First-principles data

AlH2(CH3) adsorbed on Al/Ni-terminated NiAl(110) by optB88-vdW//rev-vdW-DF2 (remark: the same calculation in rev-vdW-DF2 missed its lab check) → adsorption energy (negative if bound) -2.07 eV, formation energy (against Al(s), CH4(g) and H2(g)) -0.66 eV
low quartz (SiO2), C_Si-v_O pair, charge +1, spin 1/2, about C1 symmetry, nucleus: O with 1 C at 1.28 Å and 1 Si at 1.71 Å, 4.05 Å from the atom with the most spin by r2SCAN on HSE06 geometries (remark: this charge is never the stable one) → quadrupole coupling eQVzz/h of ¹⁷O -9.11 MHz, net spin on the atom (in its Voronoi cell) 0.009 electrons
decomposition step of surface-bound cyclic CH2CH2CH2CH2CH2 to cyclic CH2CH2CH2CH2CH plus adsorbed H on Mo(110) by rev-vdW-DF2 (remark: this method missed its lab check) → activation barrier from the adsorbed reactant 0.61 eV, energy of the transition state relative to the gas-phase reactant 0.04 eV
SiH2(NMe2)2 adsorbed on hydroxylated monoclinic ZrO2(-111), with 4.5 bridging OH per nm², coverage 0.75 per nm², intact by ωB97M-V//r2SCAN+rVV10 (remark: not checked against measurements; a bond of the surface opens) → adsorption energy (negative if bound) -1.93 eV
reaction Si2* → 2 Si* on Si-terminated PtSi(011) (axes b < a < c) by RPBE//rev-vdW-DF2 (remark: not checked against measurements) → reaction energy (each species adsorbed separately) 0.13 eV
the gas-phase dissociation FeH2(CO) → FeH(CO) + H by PBE0-D3(BJ)//ωB97X-D3(BJ) (remark: not checked against measurements; a ground state's spin is unsure) → bond dissociation energy at 0 K 1.68 eV
the reaction Al(C2H5)3(g) + Rh(CH2CHCH2)(CO)2(g) → RhAl(s) + CH3CHCH2(g) + 3 C2H4(g) + 2 CO(g) + H2(g) by r2SCAN+rVV10//rev-vdW-DF2 (remark: this method missed its lab check, putting depositions too far uphill) → electronic reaction energy 1.35 eV, reaction free energy with each gas at 1 bar (200 °C) -2.22 eV, reaction free energy with each gas at 1 bar (300 °C) -2.88 eV, reaction free energy with each gas at 1 bar (400 °C) -3.52 eV
amorphous indium gallium zinc oxide with an atomic ratio of In:Ga:Zn = 2:3:1, O atom (bonded to 1 In, 1 Ga and 1 Zn at 1.89 to 2.08 Å), defect-free, quenched sample 1 by r2SCAN (remark: such values missed their lab check; a learned potential made the glass) → quadrupole coupling C_Q of ¹⁷O 5.26 MHz, field-gradient asymmetry η 0.61
aqueous In–As oxidation reaction between Br2 and the In(OH)2(H2O)–AsH2 molecular cluster model of InAs, 3 further explicit waters, etchant at 1 mol/L, multistep oxidation by r2SCAN-D4/SMD//B3LYP-D4 (remark: this method missed its lab check; includes the metal's uptake of water; the metal may hold too few waters) → Gibbs energy of the reactant complex relative to the separated reactants (25 °C) -1.6 kJ/mol, Gibbs energy of the intermediate relative to the separated reactants (with the bond whole and no new group other than water on the metal after the oxidant has split, 25 °C) -164.7 kJ/mol, Gibbs energy of the product complex relative to the separated reactants (25 °C) -248.3 kJ/mol
Sn_i in amorphous Si3N4, charge 0, mean over cells' lowest sites by r2SCAN (remark: a learned potential made the glass; the guest binds to a flaw of the glass in some cells) → Bader charge of Sn 1.19 e, net spin moment 0 μB
free pair of neutral carbon and cadmium atoms, lowest electronic state found, relative to the separate atoms by scalar-relativistic Hartree-Fock (remark: not checked against measurements) → interaction energy (1.6 Å apart) 3.471 eV, interaction energy (1.8 Å apart) 0.758 eV, interaction energy (2 Å apart) -0.289 eV
bixbyite In2O3 (Ia-3), v_In, charge -2, spin 1/2, on the In site with 6 O at a mean 2.19 Å, about C1 symmetry, nucleus: In with 6 O at 2.11 to 2.24 Å, 2.23 Å from the atom with the most spin by r2SCAN on HSE06 geometries (remark: this charge is never the stable one) → quadrupole coupling eQVzz/h of ¹¹⁵In 142 MHz, net spin on the atom (in its Voronoi cell) -0.006 electrons
Si(100) 2×1 with both atoms of every dimer bearing one F, etch step (*Ge)SiF3 → *GeF + SiF2(g) (SiF2 leaving; once the site has reacted with 2 F2; Ge in place of two of the site's Si neighbours), 1.18 nm² cell by HSE06-D3(BJ)//r2SCAN+rVV10 (remark: r2SCAN+rVV10 missed its lab check on desorption; other bonds change too) → reaction energy (to the separated products) 3.39 eV
amorphous InGaZnO4 with a low mass density of 5.53 g cm⁻³, O atom (bonded to 2 In and 1 Ga; 3.05 Å from the defect) at interstitial H (charge -1; as a hydroxyl; nearest metals Ga at 2.6 Å, Ga at 2.7 Å, Zn at 2.8 Å, In at 2.9 Å and In at 3.0 Å) by HSE06 on r2SCAN geometries (remark: such values missed their lab check; a learned potential made the glass; metals trap two of the electrons, and in HSE06 such forms are almost never as stable as charge +1; includes a lasting rearrangement of the glass) → quadrupole coupling C_Q of ¹⁷O 5.02 MHz
4H-SiC (P6_3mc), Al_Si-C_i pair, 4H polytype, charge 0, spin 1/2, on the quasi-cubic site of Si, about Cs symmetry, nucleus: Si with 4 C at 1.85 to 1.90 Å, 4.54 Å from the atom with the most spin, mean of 2 alike by HSE06 (remark: rough, as it's sensitive to the k-mesh; the isotropic part lacks core polarization) → principal ²⁹Si hyperfine value (smallest in size) -11.4 MHz, principal ²⁹Si hyperfine value (middle in size) -11.5 MHz, principal ²⁹Si hyperfine value (largest in size) -14.1 MHz
biaxially strained (+1.5%) clean Si(001)-(2×1), reaction Pb (adatom) + Si (top layer) → Pb (top layer) + Si (adatom) (incorporation of an adatom), 2.44 nm² cell by rev-vdW-DF2//r2SCAN+rVV10 (remark: not checked against measurements) → incorporation energy (negative if favourable) 0.27 eV
Pd15P2 (R-3), r2SCAN structure by r2SCAN → mean Fermi velocity 4.29 ×10⁵ m/s
Si3N4 in the amorphous state, reaction Si-N + NH3 → Si-NH2 + H-N of one molecule with one Si-N bond, at one 1.84 Å bond picked as typical, with the attacked Si bonded to 4 N, and the leaving N to 3 Si at angles of 102° and 118° to the bond by transition-state theory on r2SCAN+rVV10 (remark: not checked against measurements; a learned potential made the glass; other bonds change too; may be several orders of magnitude too high; the highest of 2 saddles; the molecule is no longer intact at the start; a higher saddle may lie on the way; no tunnelling or back reaction) → log10 of the rate constant in s⁻¹ (once the molecule is beside the bond, 25 °C) 6.7
the gas-phase dissociation Ru(C2H4) → Ru + C2H4 by ωB97M-V//ωB97X-D3(BJ) (remark: not checked against measurements; an atom's spin-orbit lowering may be too small) → bond dissociation energy at 0 K 1.55 eV
amorphous In-Ga oxide (In:Ga = 3:1), O atom (bonded to 1 In and 2 Ga at 1.82 to 2.15 Å) (the lower in coupling of 2 such), defect-free, quenched sample 4 by HSE06 on r2SCAN geometries (remark: such values missed their lab check; a learned potential made the glass) → quadrupole coupling C_Q of ¹⁷O -5.53 MHz
Σ7(321)[-111] symmetric tilt GB of CsCl-type RuAl with Si replacing Al, 1.0 solute atoms per nm² by PBEsol (remark: not checked against measurements) → segregation energy from the same sort of site in bulk RuAl (negative if bound) (most stable site) -0.23 eV
dissociation of adsorbed C2H2 into 2 adsorbed CH on Pt(111) by rev-vdW-DF2 (remark: this method missed its lab check; no saddle, as the path falls straight to the products) → energy of the proposed path's top above the adsorbed reactant 0.93 eV, energy of the proposed path's top relative to the gas-phase reactant -1.77 eV
interstitial O in amorphous In-Ga-Zn oxide (In:Ga:Zn = 1:4:1), charge -2, as an oxide ion, with O bonded to Ga at 1.85 Å, Ga at 2.00 Å, Zn at 2.15 Å, In at 2.59 Å by r2SCAN (remark: a learned potential made the glass) → highest harmonic wavenumber of the defect's atoms, with the host held 598 cm-1, Bader charge of that O -1.33 e
copper at the Σ9 (114)[1-10] symmetric tilt grain boundary in fcc rhodium, substituting on the most open Rh site, one solute atom per 1.23 nm² by r2SCAN (remark: this method missed its lab check) → segregation energy from a substitutional site in bulk Rh (negative if bound) -0.17 eV
gas-phase reaction Ge(hmds)2 + H2O → Ge(hmds)(OH) + SiMe3(NHSiMe3), hmds: bis(trimethylsilyl)amido by ωB97M-V//PBE0-D3(BJ) (remark: not checked against measurements) → reaction enthalpy at 298 K -44.3 kJ/mol, Gibbs energy of reaction at 298 K and 1 bar -67 kJ/mol, Gibbs energy of reaction at 500 K and 1 bar -83 kJ/mol, Gibbs energy of reaction at 700 K and 1 bar -100 kJ/mol
Ir (Fm-3m), under a constant hydrostatic tension of 2 GPa, in tension along [100], other stresses relaxed, stress and strain counted from the hydrostatic state by r2SCAN → volume change (at 1% tensile strain) 0.5 %, volume change (at 2.5% tensile strain) 1.2 %, volume change (at 5% tensile strain) 2.4 %, volume change (at 7.5% tensile strain) 3.8 %, volume change (at 10% tensile strain) 5.1 %
dissociative electron attachment to gas-phase Pd(OAc) giving OAc⁻ and Pd by B2GP-PLYP-D3(BJ)//ωB97X-D3(BJ) (remark: not checked against measurements) → thermochemical threshold energy at 0 K -0.39 eV
reaction of adsorbed Si2H6 with adsorbed Cl to give adsorbed SiH3SiH2 and HCl on silicon-terminated IrSi(011) (lattice constants b < a < c) by RPBE//rev-vdW-DF2 → activation barrier from the separately adsorbed reactants 1.25 eV
gas-phase ion-pair formation e⁻ + SiH3(nPr) → SiH3⁻ + nPr⁺ (rearranged) + e⁻ by CCSD(T)//ωB97X-D3(BJ) (remark: not checked against measurements) → thermochemical threshold energy at 0 K 9.50 eV
short-circuited NiSi2(111)/Al0.75Sc0.25N(0001)/NiSi2(111) capacitor with a wurtzite film and Si-terminated electrodes, 8 cation planes thick, ordered alloy with zigzag chains of the rarer cation, fluorite-type NiSi2 strained to fit the film, abrupt single-domain model, at the interface that the polarization points away from by r2SCAN+rVV10 (remark: not checked against measurements) → distance from the film's outermost cations to the electrode's first plane 2.42 Å, buckling of the electrode's first plane 0.05 Å, Bader charge of the nearer half of the electrode 4.94 e/nm², mean Bader charge of the film's outermost N -2.23 e, greatest height of the film's N beyond its outermost cations 0.76 Å
Pb(HO2)3⁻ (aq), distorted trigonal pyramidal, singlet, ligand bound by 3 O, protonated at O ×3; ligand, in any protonation state: peroxide by B3LYP-D4/C-PCM with no outer waters → bond length from Pb to the ligand's O 2.353 Å
gaseous WF5(NCO)⁻, doublet, anion of: pentafluoro(isocyanato)tungsten by ωB97X-D3(BJ) → zero-point energy 0.644 eV